Calculated properties

Q: What does r²SCAN give for a loellingite FeAs2(1 1 0) slab (terminated by As over As and 2 Fe)?
A: The workfunction is 4.58 eV.

Q: What does r²SCAN+U give for the (001) surface of Mn2FeWO6 (P1) (ending in Fe over 3 O, from the bulk band edges)?
A: The ionization potential is 4.84 eV.

Task: estimate the r²SCAN result for a SrPdF4(1 1 2) slab (No. 140) (terminated by F over 2 F).
Answer: surface formation energy 0.73 J/m^2

Task: estimate the DD-RSH-CAM result for S vacancy in 2H-MoS2 (P63/mmc) (remark: The perfect crystal gains by a distortion that a defect or a carrier set off in another calculation, so it is probably unstable at 0 K, and these numbers are for the undistorted form).
Answer: no-phonon line energy for hole trapping by the defect in charge state -1 0.82 eV, reorganization energy for hole capture by the q = -1 defect 0.08 eV, photoluminescence peak energy for radiative recombination of a valence-band hole with the defect in charge state -1 0.74 eV and free-to-bound emission linewidth at 300 K (hole capture in charge state -1) 0.15 eV

Q: What does r²SCAN+rVV10 with HSE06 band edges give for nitrogen replacing selenium (N_Se) in AgMg2InSe4 (No. 121) (growth conditions giving the lowest defect formation energy) (remark: further charges may be stable)?
A: The formation energy in the +1 charge state with the Fermi level at the valence band maximum is 3.93 eV, the formation energy in the 0 charge state with the Fermi level at the valence band maximum is 3.56 eV and the formation energy in the -1 charge state with the Fermi level at the valence band maximum is 4.21 eV.

Task: estimate the r²SCAN result for a marcasite-type RuSb2(0 0 1) slab (No. 58) (terminated by RuSb2 over RuSb2).
Answer: shift of the outer Ru atoms toward the vacuum, relative to the slab midplane -0.15 Å and shift of the outer Sb atoms toward the vacuum, relative to the slab midplane -0.03 Å

Q: What does r²SCAN give for a Pd8Al21(1 1 0) slab (No. 88) (terminated by 2 Al (out of 3 Al) over Pd)?
A: The workfunction is 4.43 eV.

Q: What does r²SCAN give for a C15 ZrMo2(1 0 0) slab (No. 227) (terminated by a half layer of Mo over Zr)?
A: The workfunction is 3.76 eV.

Task: estimate the r²SCAN with HSE06 band edges result for a native vanadium interstitial in ScVO4 (No. 63).
Answer: charge-state transition level (3+/4+) referenced to the VBM 2.05 eV, charge-state transition level (3+/4+) under the CBM 2.58 eV, charge-state transition level (2+/3+) referenced to the VBM 2.31 eV, charge-state transition level (2+/3+) under the CBM 2.31 eV, charge-state transition level (+/2+) referenced to the VBM 3.45 eV and charge-state transition level (+/2+) under the CBM 1.18 eV

Q: What does r²SCAN give for MnP-type RuP?
A: The calculated bandgap energy is 0.00 eV.

Q: What does HSE06 give for tungsten replacing antimony (W_Sb) in Ba3SrSb2O9 (No. 2) (2i position, fractional coordinates 0.31, 0.65, 0.34)?
A: The charge-state transition level (0/+) referenced to the VBM is 4.05 eV, the charge-state transition level (0/+) under the CBM is 1.07 eV, the charge-state transition level (−/0) referenced to the VBM is 4.06 eV and the charge-state transition level (−/0) under the CBM is 1.07 eV.

Task: estimate the HSE06 result for a calcium–titanium defect pair (Ca_Hf–Ti_Hf) in baddeleyite-type HfO2 (remark: the host may rearrange around Ca_Hf–Ti_Hf(+2); the host may rearrange around Ca_Hf–Ti_Hf(+1)).
Answer: charge-state transition level (+/2+) referenced to the VBM 0.25 eV and charge-state transition level (+/2+) under the CBM 5.44 eV

Task: estimate the r²SCAN result for the interchange of one Ba atom and one Hf atom in BaHfF6 (No. 67) (charge: 0).
Answer: site-exchange energy for two neighboring atoms 3.53 eV

Q: What does r²SCAN give for Ca3Zn4In2 (C2/m)?
A: The enthalpy of formation is -0.40 eV atom⁻¹.

Q: What does r²SCAN+U give for a neutral O vacancy in (VO)2P2O7 (Pbcn) (site 8d at 0.18 0.03 0.25, O-rich)?
A: The defect formation energy is 2.68 eV.

Q: What does r²SCAN give for a neutral Y vacancy in SrY2F8 (C2/m) (Y-rich)?
A: The defect formation energy (no ionic relaxation) is 21.65 eV and the ΔM_tot is 1 Bohr magnetons.

Task: estimate the r²SCAN result for a Ho2Cu(SO4)2(TeO3)2(0 0 1) slab (No. 2) (terminated by Ho over O, from the bulk band edges) (remark: 4f levels left out).
Answer: electron affinity (EA) 5.02 eV

Q: What does r²SCAN give for a CsNb(PO4)2(0 0 1) slab (No. 12) (terminated by a half layer of Cs over O)?
A: The shift of the outer Cs atoms toward the vacuum, relative to the slab midplane is -0.33 Å.

Q: What does r²SCAN+rVV10 give for an antiperovskite K3AuO(1 0 0) slab (terminated by KAu over K2O, from the bulk band edges)?
A: The electron affinity (EA) is 2.23 eV.

Q: What does r²SCAN with HSE06 band edges give for a native selenium interstitial (Se_i) in AgCuGa2Se4 (No. 82) (growth conditions giving the lowest defect formation energy)?
A: The formation energy with the Fermi level at midgap is 1.79 eV.

Q: What does r²SCAN give for the (001) surface of CuV3O8 (P-1) (ending in O over O and V, from the bulk band edges)?
A: The ionization potential is 7.35 eV.

Task: estimate the r²SCAN+rVV10 with HSE06 band edges result for a tellurium vacancy defect (v_Te) in 2H-WTe2.
Answer: charge-state transition level (−/0) referenced to the VBM 1.05 eV and charge-state transition level (−/0) under the CBM 0.19 eV

Q: What does r²SCAN give for an arsenic–oxygen defect pair (As_Si–O_C) in 4H-SiC (No. 186)?
A: The pair binding energy (As_Si^• + O_C^•• -> (As_Si–O_C)^•••, positive if bound) is -1.54 eV, the pair binding energy (As_Si^• + O_C^• -> (As_Si–O_C)^••, positive if bound) is 0.44 eV and the pair binding energy (As_Si^• + O_C^× -> (As_Si–O_C)^•, positive if bound) is 2.13 eV.

Q: What does r²SCAN give for a MgPdAgGa(1 0 0) slab (No. 216) (terminated by MgGa over PdAg)?
A: The workfunction is 3.45 eV.

Task: estimate the r²SCAN result for a configurationally random alloy of Ti2.25Fe0.75AlC (No. 221).
Answer: average Ti–C bond length 2.08 Å and average Fe–C bond length 1.97 Å

Q: What does r²SCAN give for a W5Mo(0 1 0) slab (No. 65) (terminated by WMo over 2 W and, on the other side, terminated by 2 W over 2 W)?
A: The mean surface excess energy per unit area is 3.41 J/m^2 and the average isotropic surface stress (positive = tensile) is 4.0 N/m.

Q: What does r²SCAN+rVV10 with HSE06 band edges give for a nitrogen vacancy defect (v_N) in C20H14N2O8 (No. 2) (remark: further charges may be stable)?
A: The unpaired electron number in the q = 0 state is 1.

Q: What does r²SCAN with HSE06 band edges give for S on N's site in Hf3N4 (C2/m) (site 4i at 0.15 0 0.34, in the growth that favours it most) (remark: further charges may be stable)?
A: The formation energy with the Fermi level at midgap is 0.91 eV.

Task: estimate the r²SCAN+rVV10 result for a rock-salt CaSe(2 1 0) slab (terminated by a half layer of CaSe over CaSe).
Answer: surface formation energy 0.86 J/m^2

Task: estimate the r²SCAN+rVV10 result for Ba6PdN (No. 12).
Answer: μ_N 0.05 Bohr magnetons

Task: estimate the r²SCAN result for a Ba8RhPtAu2(0 1 0) slab (No. 10) (terminated by a half layer of Ba2Rh over Ba2Au).
Answer: mean in-plane tensile surface stress 0.1 N/m

Q: What does r²SCAN give for a MnCoAl2(1 1 0) slab (No. 123) (terminated by MnCo over 2 Al)?
A: The workfunction is 3.94 eV.